DFT results

Q: What does HSE06 give for Mg3Y3AgCuZn in P-6?
A: The DOS within ~0.4 eV of E_F is 0.676 states/eV per atom.